DFT results

Compound & Space group & Functional & Remark & Mean electron effective mass [electron masses] \\
\hline
Ca$_2$Cl$_3$F & Pmn2$_1$, #31 & DFT (r2SCAN) & - & 0.94 \\
Y2AlInI8 & P-1 & DFT (LDA) & doubtful: the gap is so narrow that the bands may be inverted & 0.77 \\
SrHfNb2O8 & P-3m1 & TM & - & 0.98 \\
Cs$_2$AuAs & Cmcm, #63 & PBEsol+D3+SOC & - & 0.43 \\
TiSiC$_2$ & P6$_3$mc, #186 & DFT (r2SCAN) & - & 0.41 \\
ordered GaI$_{0.5}$Cl$_{0.5}$Br$_2$ & P1, #1 & rVV10 & - & 0.87 \\
In$_4$Al$_3$PAs$_6$ & R3m, #160 & r2SCAN+D3(BJ) & - & 0.08 \\
VCdBr$_4$ & C2/m, #12 & rVV10 & - & 0.31 \\
MnHfF$_6$ & P-1, #2 & HISS & doubtful & 0.63 \\
TiSiO$_4$ & I-4m2, #119 & DFT (PBEsol) & doubtful & 1.06 \\
CuCoS$_2$ & P2$_1$/m, #11 & r2SCAN+rVV10 & doubtful & 0.49 \\
SrCaSe6 & P-4 & DFT (LDA) & - & 0.35 \\
BaGeF6 & Fm-3m & SCAN+rVV10 & - & 0.63 \\
SnHgS$_2$ & R3m, #160 & TASK & doubtful & 0.24 \\
Ge$_3$Si$_4$C$_7$ & R3m, #160 & hybrid DFT (HSE06) & - & 0.43 \\
As$_2$SiO$_5$ & Cmc2$_1$, #36 & DFT (r2SCAN) & doubtful & 0.80 \\
Rb$_2$AsF$_5$ & I4mm, #107 & DFT (r2SCAN) & doubtful & 2.89 \\
ordered AlP$_{0.25}$As$_{0.5}$Sb$_{0.25}$ & R3m, #160 & DFT (LDA) & - & 0.33 \\
ordered Cd$_{0.2}$Mg$_{0.8}$S$_{0.4}$Te$_{0.6}$ & Cm, #8 & SOGGA & - & 0.18 \\
B$_3$GaN$_4$ & P3m1, #156 & GFN1-xTB (tight binding) & - & 1.73 \\
ordered Ba$_{1.5}$Sr$_{0.5}$Ag$_2$S$_3$ & Cm, #8 & DFT (PBEsol) & - & 0.24 \\
Zn$_2$HgSeTe$_2$ & Cm, #8 & HSE12s & - & 0.09 \\
CsRb$_2$InCl$_4$ & P2/m, #10 & DFT (LDA) & - & 0.61 \\
Na$_2$AuPO$_4$ & I-42m, #121 & DFT (PBEsol) & - & 0.45 \\
B4P2AsSb & P-4m2 & DFT (PBEsol) & - & 0.30 \\
CuIrS$_2$ & P2$_1$/m, #11 & DFT (PBEsol) & - & 0.36 \\
CaIn2S4 & Cccm & r2SCAN+D3(BJ)-ATM & doubtful & 0.29 \\
Tl2ThSnS4 & P2/m & MGGAC & - & 0.35 \\
Cs$_2$Li$_4$BrCl$_5$ & I-42m, #121 & DFT (r2SCAN) & - & 0.71 \\
TlIn$_3$H$_4$Se$_4$ & P1, #1 & HSE06+D3(BJ) & - & 0.26 \\
Cu$_2$CdGeS$_3$Se & Cm, #8 & DFT (PBEsol) & doubtful: the gap is so narrow that the bands may be inverted & 0.06 \\
BaSr$_2$Pb$_3$S$_6$ & C2/m, #12 & DFT (PBEsol) & - & 0.27 \\